Calculated properties

| Crystal | Symmetry | Case | Functional | Remark | Displacement of Hf from the lattice site [Å] |
|---|---|---|---|---|---|
| diamond-cubic Ge | Fd-3m | Hf on Ge's site, neutral, Hf relaxed off the site, like an interstitial beside a vacancy | r2SCAN | rough, as its electronic state depends on the k-points | 2.19 |
| zinc-blende GaAs | F-43m | Hf on Ga's site, charge +1 | r2SCAN | - | 0.00 |